| compound | symmetry | case | expt. | theory | result |
|---|---|---|---|---|---|
| Ta4Nb2Fe7H3 | R32 | - | - | r2SCAN meta-GGA | density 10.97 g/cm3; E_hull (compound itself excluded from the hull) 79 meV per atom; atomisation energy per atom 5.34 eV per atom; DOS at the Fermi level 0.66 per eV per atom |
| monoclinic TaVO3F4 | Cc, no. 9 | - | - | r2SCAN meta-GGA | density 4.30 g/cm3; E_hull (compound itself excluded from the hull) 22 meV per atom; atomisation energy per atom 5.79 eV per atom |
| cubic Mo2Mn2C | Fd-3m, no. 227 | - | - | r2SCAN meta-GGA | density 8.29 g/cm3; atomisation energy per atom 5.03 eV per atom; DOS at the Fermi level 0.497 per eV per atom |
| rhombohedral NiGe4 | R-3m, no. 166 | - | - | r2SCAN meta-GGA | density 6.08 g/cm3; E_hull (compound itself excluded from the hull) 96 meV per atom; atomisation energy per atom 4.04 eV per atom; DOS at the Fermi level 0.28 per eV per atom |
| monoclinic LaGaO2 | P21, no. 4 | NM calculation | - | r2SCAN meta-GGA | density 5.64 g/cm3; atomisation energy per atom 5.73 eV per atom; DOS at the Fermi level 0.061 per eV per atom |
| hexagonal ditantalum nitride | P-31m, no. 162 | NM calculation | Ta2N (P63/mmc): cohesive energy 7.98 eV per atom (atomization enthalpy at 298 K, thermochemical cycle); Ta2N (hexagonal, P63/mmc): density 15600 kg/m³ | r2SCAN meta-GGA | density 15.67 g/cm3; atomisation energy per atom 7.94 eV per atom; DOS at the Fermi level 0.293 per eV per atom |
| monoclinic La3MoO6 | P21/m, no. 11 | - | - | r2SCAN meta-GGA | density 5.94 g/cm3; E_hull (compound itself excluded from the hull) 74 meV per atom; atomisation energy per atom 6.67 eV per atom |
| monoclinic Cu3VO3 | P21, no. 4 | - | - | r2SCAN+U | density 5.50 g/cm3; E_hull (compound itself excluded from the hull) 163 meV per atom; DOS at the Fermi level 0.17 per eV per atom |
| rhombohedral ScAg3GaBi3 | R3m, no. 160 | - | - | r2SCAN+rVV10 | density 8.72 g/cm3; E_hull (compound itself excluded from the hull) 226 meV per atom; atomisation energy per atom 3.06 eV per atom; DOS at the Fermi level 0.21 per eV per atom |
| monoclinic CaYNiFeO6 | Pc, no. 7 | - | - | r2SCAN+U | density 5.28 g/cm3 |
| SrO2 | I4/mmm | - | density 4.71 g/cm³ (tetragonal, X-ray density) | r2SCAN+U | density 4.76 g/cm3 |
| orthorhombic Pb7Ti3O20 | Cmmm, no. 65 | - | - | r2SCAN+U+rVV10 | density 8.29 g/cm3; DOS at the Fermi level 0.028 per eV per atom |
| Sn2RuSe6 | P21/m | - | - | r2SCAN meta-GGA | density 5.86 g/cm3; E_hull (compound itself excluded from the hull) 49 meV per atom; atomisation energy per atom 3.52 eV per atom |
| rhombohedral Ta2W2C3 | R-3m, no. 166 | - | - | r2SCAN meta-GGA | density 15.45 g/cm3; E_hull (compound itself excluded from the hull) 71 meV per atom; atomisation energy per atom 8.19 eV per atom; DOS at the Fermi level 0.31 per eV per atom |
| Ag3VO4 | C2 | - | - | r2SCAN meta-GGA | density 6.17 g/cm3; E_hull (compound itself excluded from the hull) 42 meV per atom; atomisation energy per atom 4.30 eV per atom |
| Ag2Be2SnS5 | Pc | - | - | r2SCAN+rVV10 | density 4.39 g/cm3; E_hull (compound itself excluded from the hull) 49 meV per atom; atomisation energy per atom 3.94 eV per atom |